DFT results

| Compound | Space group | System | Functional | Remark | Result |
|---|---|---|---|---|---|
| Au3 Pt1 | P4/mmm | - | HSE06 | - | volume per atom 16.9 Å³ per atom |
| Pb4 Se3 Te3 Zn2 | Cm | - | HSE06 | - | calculated bandgap energy 0.90 eV |
| Bi2 Ga5 P1 Sb2 | R3m | - | PET-OMAD-S (machine-learned potential) | without LO-TO splitting | highest-frequency Γ mode without LO–TO splitting 331 cm-1 |
| Al1 B1 Ga2 Sb4 | P3m1 | - | HSE06 | - | calculated bandgap energy 0.00 eV |
| rock-salt PbSe | Fm-3m | +2.4% biaxial strain in (110), no Poisson relaxation | LDA | - | strain energy Es 12.67 meV per atom; average in-plane stress (tensile positive) 2.905 GPa |
| La1 Ni1 P2 Rh1 | I-4m2 | - | GGA-PBEsol | - | compression modulus 144 GPa |
| Ba2LuFeO6 | Fm-3m | - | r²SCAN | not the ground state; doubtful: two programs disagree under PBEsol | calculated bandgap energy 0.90 eV |
| Al3 As2 In1 P2 | P-4m2 | - | PET-OMAD-S (machine-learned potential) | - | volume per atom 22.8 Å³ per atom |
| C1 Mo2 Zr1 | P63/mmc | - | HSE12s+SOC | - | density of states within about 0.2 eV of the Fermi energy 0.486 states/eV per atom |
| S1 Sn4 Sr2 Te5 | C2/m | - | HSE06 | - | calculated smallest direct gap 0.995 eV |
| Ca6SnS8 | Fm-3m | - | GGA-PBEsol | doubtful | average high-frequency dielectric constant 5.307; static refractive index n(0) averaged over directions 2.304 |
| Cd1 Hg2 Se1 Te2 | I-4m2 | - | PET-OMAD-S (machine-learned potential) | without LO-TO splitting | highest-frequency Γ mode without LO–TO splitting 156 cm-1 |
| Al1 Ga2 Ta1 | I4/mmm | - | GGA-PBEsol | - | compression modulus 139 GPa |
| D022 TaAl3 | I4/mmm | +2% biaxial strain in (001), no Poisson relaxation | r²SCAN | - | lowest optical-branch frequency at the BZ center (negative for an imaginary mode) 157.4 cm-1 |
| Cd1 Hg2 Mg1 S4 | Cm | - | SevenNet-l3i5 (machine-learned potential) | - | lowest optical-branch frequency at the BZ center (negative for an imaginary mode) 26.76 cm-1 |
| Cu1 Ga1 Hf1 | P-6m2 | - | r²SCAN-L | - | density of states within about 0.2 eV of the Fermi energy 0.279 states/eV per atom |
| C2 Si1 V3 | P63/mmc | - | vdW-DF2 | - | volume per atom 11.2 Å³ per atom |
| Pt4SeS3 | I-42m | - | GGA-PBEsol | - | compression modulus 140 GPa |
| Lu2InSn3O6 | C2/m | - | GGA-PBEsol | without LO-TO splitting | highest-frequency Γ mode without LO–TO splitting 549 cm-1 |
| As1 Ga6 N1 P4 | R3 | - | HSE06 | - | electron effective mass 0.13 m0 |
| Li2 Mn1 Se4 Sn1 | I-4 | +3% biaxial strain in (001), no Poisson relaxation | HSE06 | - | magnetic moment 0.00 μ_B/atom |
| Ag1 Al2 Au2 La1 | P-3m1 | - | HSE06 | - | calculated bandgap energy 0.00 eV |
| Na2LaO6I | R-3 | -1% biaxial strain in the (11-20) plane | GGA-PBEsol | - | lowest optical-branch frequency at the BZ center (negative for an imaginary mode) 105.0 cm-1; average high-frequency dielectric constant 3.731; static refractive index n(0) averaged over directions 1.932 |
| B1 P1 Si2 | I-42d | - | HSE06 | without LO-TO splitting | highest-frequency Γ mode without LO–TO splitting 780 cm-1 |